We ran DFT (PBE) on ScTaB2 (100) [Pmn2_1] (4.7 Å film) and found that its work function is 3.26 eV.
We ran DFT-LDA on a (110)-oriented film of ScTaGaAl (about 7 Å thick (on the ordered crystal's own axes)) and found that its work function is 4.26 eV.